Simulation summary

interstitial C near the a-Al2O3/a-InGaZn4O7 interface, 0.1 Å into the amorphous Al2O3 from interface 2, bonded to 2 O + 1 Zn at charge +3, bonded to 1 Ga + 1 O + 1 Zn at charge 0 by HISS (remark: one site in one model; the glass itself may hold the carrier; includes a wider rearrangement of the stack; the defect moves or rebonds away from this site; the same calculation in HSE06 missed its lab check) -> transition level above valence band of amorphous InGaZn4O7 (+3/+2) 0.94 eV